r²SCAN gives the (011̄8) face of Ca₂Al₇ (space group No. 166) an E_surf of 0.92 J m⁻². r²SCAN gives Ti₂AlN (space group No. 194) a γ (most stable face and termination, N-rich limit) of 1.87 J m⁻² and a work function of the most stable termination of the lowest-energy surface in the N-rich limit of 3.95 eV.